- 4H-SiC, point defect Cl_{C}, 4H polytype, hexagonal (h) C site, neutral, 1 unpaired electron, 1e20 defects/cm³, averaged over directions: r²SCAN + T-matrix and Boltzmann transport (remark: this method missed its lab check; leaves out scattering by the defect's spin or reorientation) κ_lat at room temperature with the defects modeled as pure mass disorder 322 W m-1 K-1, lattice thermal conductivity κ_L at room temperature including only the force-constant perturbation of the defect 244 W m-1 K-1